Simulation summary

With DFT (PBE), we obtain for L12 Pt3Mn [Pm-3m] a v$_t$ (polycrystal) of 2.289 km/s and a Debye temperature derived from elastic moduli of 308.3 K.
With PBE+D3(BJ), we obtain for CuAu-ordered Ga$_{0.5}$Al$_{0.5}$N a v$_t$ (polycrystal) of 4.871 km/s and a Debye temperature derived from elastic moduli of 723.6 K.